Calculations on Pb₂HfSnO₆ (P4mm) with GGA-PBE yield a D_calc of 9.288 g/cm3, an avg. NN distance rNN of 2.160 Å, a lattice parameter along the a axis of 5.849 Å, a lattice constant c of 4.220 Å and a mean first-shell distance at the Sn site of 2.041 Å.